rVV10 gives rhombohedral HfSn2S3Se3 in R3 a calculated largest energy gap near the Fermi level of 0.326 eV and a calculated E_LUMO − E_HOMO of 0.326 eV.
r2SCAN meta-GGA predicts that a neutral Ga monovacancy (site 3 of 5) in orthorhombic InGa5AlP7 in Imm2 (28-atom host supercell) has a calculated largest energy gap near the Fermi level of 1.174 eV and a calculated E_LUMO − E_HOMO of 0.000 eV.